DFT results

- Mo2WS6 [Cm]: SevenNet-l3i5+D3(BJ) (machine-learned potential) enthalpy of mixing ΔH_mix from the R3m end members MoS2 and WS2 -4.883 meV/atom